First-principles data

Crystal & Functional & Remark & log10 of the upper limit to the high-pressure-limit rate constant (s⁻¹) at 200 °C & log10 of the upper limit to the high-pressure-limit rate constant (s⁻¹) at 300 °C & log10 of the upper limit to the high-pressure-limit rate constant (s⁻¹) at 400 °C \\
\hline
the gas-phase reaction GaH2I → GaHI + H & a collision-limit estimate on ωB97M-V//PBE0-D3(BJ) & not checked against measurements & -18.5 & -12.3 & -7.9 \\